First-principles data

According to r2SCAN meta-GGA, NiCr2S4 [C2/m] has a density of 4.28 g/cm³ and a cohesive energy of 4.24 eV/atom.